Calculated properties

Ag₄SbTe (space group P4/mmm, No. 123) was studied in r2SCAN, where its EFG tensor eigenvalue V_zz for Ag equals -1.02 ×10²¹ V/m², its asymmetry parameter of the electric field gradient at Ag equals 0.08, its EFG tensor eigenvalue V_zz for Sb equals -7.88 ×10²¹ V/m², its asymmetry parameter of the electric field gradient at Sb equals 0.00, its modulus of the antimony nuclear quadrupole coupling e²Qq/h equals 103 MHz and its frequency of the uppermost Sb NQR line equals 31.0 MHz. La₂YNi₂B₂N₃ (space group I4/mmm, No. 139) was studied in r2SCAN, where its EFG tensor eigenvalue V_zz for Y equals -4.33 ×10²¹ V/m², its asymmetry parameter of the electric field gradient at Y equals 0.00, its EFG tensor eigenvalue V_zz for Ni equals 2.10 ×10²¹ V/m², its asymmetry parameter of the electric field gradient at Ni equals 0.00, its modulus of the nickel nuclear quadrupole coupling e²Qq/h equals 8.24 MHz and its frequency of the uppermost Ni NQR line equals 4.12 MHz. Nb₄AuAl (space group Cmmm, No. 65) was studied in r2SCAN, where its EFG tensor eigenvalue V_zz for Al equals -2.90 ×10²¹ V/m², its asymmetry parameter of the electric field gradient at Al equals 0.09, its modulus of the aluminum nuclear quadrupole coupling e²Qq/h equals 10.3 MHz and its frequency of the uppermost Al NQR line equals 3.08 MHz. Within r2SCAN, RuAu₅Zn₆ (space group Cmmm, No. 65) is found to have an EFG tensor eigenvalue V_zz for Ru of 3.70 ×10²¹ V/m², an asymmetry parameter of the electric field gradient at Ru of 0.79, a modulus of the ruthenium nuclear quadrupole coupling e²Qq/h of 41.1 MHz and a frequency of the uppermost Ru NQR line of 11.3 MHz.